We ran DFT-PBEsol on Va_Hf (q = 0) in Ga₄V₂Hf (I4/mmm, No. 139) (28 atoms per supercell) and found that its density of states within about 0.4 eV of the Fermi level is 0.518 states/eV per atom.
When Clᵢ (q = 0) in ZrSHCl (R3m, No. 160) (vs. pure elements, 28 atoms/cell) is calculated with HSE06+D3(BJ) (remark: doubtful: it includes the strain energy of another functional's geometry), the defect formation energy is 2.9 eV.
When Ga_Se in AgSe₂NbO₇ (Cmcm, No. 63) (1 in every 8 substituted) is calculated with rVV10, the net spin moment of the cell is 1 μB and the largest spin moment on one atom is 0.256 μB.
When C_P in Ti₄N₂PSb (P6̄m2, No. 187) (1 in every 4 substituted) is calculated with r2SCAN+rVV10, the density of states within about 0.4 eV of the Fermi level is 0.555 states/eV per atom.
We ran PET-MAD-S 1.6 (machine-learned potential) on the Al₃CuZr₃Si₂ (101̄0) surface (P6̄2m, No. 189) (11.6 Å thick layer) and found that its surface energy is 1.8 J/m2.
When Pb₆S₅ (C2/m, No. 12) is calculated with PET-MAD-S 1.6 (machine-learned potential), the bulk modulus is 43 GPa.
When ReMoS₃Se (P2/m, No. 10) is calculated with rVV10 (remark: without LO-TO splitting), the top optical phonon is 388 cm-1.
When the TiLiCsF₆ (112̄0) surface (P312, No. 149) (5.3 Å thick layer) is calculated with DFT-PBEsol, the ionization energy is 8.7 eV.
When a 2D form of CdPb₂I₆ (P3̄1m, No. 162) (2 monolayers) is calculated with DFT (LDA), the ionization energy is 6.5 eV.
We ran r2SCAN+SOC on a neutral Al-on-Pt antisite in PtAgCuAl9 (P4mm) (48-atom cell, from the pure elements) (remark: doubtful: it includes the strain energy of another functional's geometry) and found that its defect formation energy is 1.7 eV.
When D03 GaFe₃ (Fm3̄m, No. 225) is calculated with v2-sregTM (remark: doubtful: the average over energy may be far from the value at the Fermi level itself, and can even change the other way), the density of states within about 0.4 eV of the Fermi level is 0.904 states/eV per atom and the spin polarisation near the Fermi level is -40.04 %.
When Al₃Au₂NiZrSc₂ (Amm2, No. 38) is calculated with DFT-PBEsol, the bulk modulus is 127 GPa.